Computed values

Within rev-vdW-DF2, Ti(OiPr)4 adsorbed on bare Al(111) (molecularly adsorbed at 0.69 per nm²) is found to have a shortest interfacial O-Al bond, adsorbate O to substrate Al of 1.86 Å.

CF2C(O)CC(CF2)O on the Al/Cu-terminated η2-CuAl(001) surface, with a the longest and b the shortest cell axis was studied in rev-vdW-DF2, where its nearest-neighbour O_ads–Al_surf distance equals 1.78 Å, its nearest-neighbour C_ads–Al_surf distance equals 2.01 Å, its nearest-neighbour C_ads–Cu_surf distance equals 2.23 Å, its longest O–C bond in the adsorbed species equals 1.35 Å, its length of the longest C-C bond within the adsorbed species equals 1.49 Å and its longest C–F bond in the adsorbed species equals 1.38 Å.

acetic acid adsorbed on bare amorphous Al2O3 (molecularly adsorbed at 0.90 per nm²) was studied in r2SCAN+rVV10 (remark: one small patch, and a learned potential made the glass; at best metastable, as a reacted form is lower in r2SCAN+rVV10), where its shortest interfacial O-Al bond, adsorbate O to substrate Al equals 1.89 Å, its shortest hydrogen bond (O-H···O), adsorbate H to acceptor equals 1.48 Å, its largest change in O–H bond distance upon adsorption equals 0.085 Å, its largest change in C–O bond distance upon adsorption equals -0.069 Å and its largest change in C-C bond length on adsorption equals -0.017 Å.